* trigonal TiTaC2(10-10) slab (space group #164), film 8.9 angstroms in thickness: DFT-PBEsol E_vac − EF 4.2 eV